When an O vacancy (charge +1; the missing O was bonded to 1 In, 1 Ga and 1 Zn; nearest metals Ga at 1.8 Å, In at 2.1 Å, Zn at 2.7 Å, Zn at 3.0 Å and Ga at 3.4 Å) in InGaZnO4 (amorphous) is calculated with DFT-r2SCAN (remark: not checked against measurements; a learned potential made the glass; this form is never the stable one in HSE06), the standard deviation of the complete electron paramagnetic resonance line shape from hyperfine coupling to indium, gallium and hydrogen nuclei is 259.6 mT, the standard deviation of the full EPR spectrum due to In, Ga and H hyperfine splittings excluding the largest-contributing nucleus is 34.5 mT and the participation ratio P of the spin distribution (~170-atom cell, whole cell = 1) is 0.051.